According to r²SCAN, AuK₂CsO₂ (Pnma) has a magnetization M of 0.00 μ_B/atom.
At the r2SCAN+rVV10 level, YRbSe₂ (R-3m) shows a volumetric mass density of 4.57 g/cm^3, an energy relative to competing phases of -173 meV per atom and a cohesive energy of the solid of 4.69 eV per atom.